{"compound": "Cu2CoO2", "space_group": "Cccm", "method": "r2SCAN+U", "net spin moment [μ_B/atom]": 0.00}